Simulation summary

Within r2SCAN+rVV10, monoclinic Na₄Sn₂Bi₅ [P2/m] is found to have a bulk modulus of 25 GPa.
Within r²SCAN, CaLaMnNbO6 [P21] is found to have a bulk modulus of 148 GPa.